Calculated properties

Q: What does MACE-MPA-0 (machine-learned potential) give for the Ta-W-Mn compound Ta2W3Mn [R-3m]?
A: The C44 is 75.32 GPa, the isotropic Poisson ratio (VRH) is 0.350, the longitudinal wave speed c_L in a polycrystal is 4.888 km/s, the polycrystalline transverse sound velocity is 2.350 km/s and the θ_D^el is 309.9 K.

Task: estimate the SevenNet-l3i5 (machine-learned potential) result for Cs2TeO4 [I4/mmm] (remark: doubtful: it relaxed to a cell whose proportions differ from the given one's by over 8%).
Answer: C44 5.90 GPa, isotropic Poisson ratio (VRH) 0.156, longitudinal wave speed c_L in a polycrystal 2.725 km/s, polycrystalline transverse sound velocity 1.740 km/s and θ_D^el 206.7 K

Q: What does MACE-MPA-0 (machine-learned potential) give for Y3PBi2 [P-3m1]?
A: The C44 is 50.89 GPa, the isotropic Poisson ratio (VRH) is 0.258, the longitudinal wave speed c_L in a polycrystal is 3.908 km/s, the polycrystalline transverse sound velocity is 2.232 km/s and the θ_D^el is 242.3 K.

Q: What does PET-OMat-S+D3(BJ) (machine-learned potential) give for BeZn2STe2 [P63mc]?
A: The C44 is 22.57 GPa, the isotropic Poisson ratio (VRH) is 0.289, the longitudinal wave speed c_L in a polycrystal is 4.338 km/s, the polycrystalline transverse sound velocity is 2.361 km/s and the θ_D^el is 275.4 K.

Q: What does PET-MAD-S 1.6 (machine-learned potential) give for ordered ZrGa0.5Al1.5 [R-3m]?
A: The C44 is 96.66 GPa, the isotropic Poisson ratio (VRH) is 0.170, the longitudinal wave speed c_L in a polycrystal is 6.644 km/s, the polycrystalline transverse sound velocity is 4.189 km/s and the θ_D^el is 531.8 K.

Q: What does PET-OMAD-S+D3(BJ) (machine-learned potential) give for Al4Se3SCl4 [P3m1]?
A: The C44 is 5.92 GPa, the highest Γ-point phonon frequency of the simulation cell is 562.7 cm^-1, the enthalpy of mixing ΔH_mix from the P3m1 end members AlSCl and AlSeCl is 1.719 meV atom⁻¹ and the isotropic Poisson ratio (VRH) is 0.275.

Task: estimate the PET-MAD-S 1.6 (machine-learned potential) result for In3GaNSb3 [R3m].
Answer: C44 19.29 GPa, isotropic Poisson ratio (VRH) 0.348, empirical Vickers hardness estimate 2.606 GPa, longitudinal wave speed c_L in a polycrystal 3.559 km/s, polycrystalline transverse sound velocity 1.718 km/s and θ_D^el 189.0 K

Q: What does PET-OMAD-S (machine-learned potential) give for the Zr-In-Al compound ZrInAl2 [P4/mmm]?
A: The C44 is 57.44 GPa, the isotropic Poisson ratio (VRH) is 0.309, the longitudinal wave speed c_L in a polycrystal is 5.089 km/s, the polycrystalline transverse sound velocity is 2.676 km/s and the θ_D^el is 337.3 K.

Q: What does PET-OMAD-S (machine-learned potential) give for Mg2Zn3Al [R-3m]?
A: The C44 is 22.84 GPa, the isotropic Poisson ratio (VRH) is 0.331, the longitudinal wave speed c_L in a polycrystal is 4.710 km/s, the polycrystalline transverse sound velocity is 2.367 km/s and the θ_D^el is 310.3 K.

Q: What does DFT-LDA give for silver copper indium telluride (AgCuIn2Te4) [I-42m]?
A: The C44 is 24.84 GPa, the isotropic Poisson ratio (VRH) is 0.354, the longitudinal wave speed c_L in a polycrystal is 3.572 km/s, the polycrystalline transverse sound velocity is 1.699 km/s and the θ_D^el is 182.1 K.

Q: What does PET-OMAD-S (machine-learned potential) give for HfNbC2 [P4/mmm]?
A: The C44 is 123.4 GPa, the isotropic Poisson ratio (VRH) is 0.239, the longitudinal wave speed c_L in a polycrystal is 6.639 km/s, the polycrystalline transverse sound velocity is 3.885 km/s and the θ_D^el is 567.1 K.

Q: What does PET-OMAD-S (machine-learned potential) give for CsGeH3 [R3m]?
A: The C44 is 5.41 GPa, the isotropic Poisson ratio (VRH) is 0.234, the longitudinal wave speed c_L in a polycrystal is 2.245 km/s, the polycrystalline transverse sound velocity is 1.322 km/s and the θ_D^el is 163.8 K.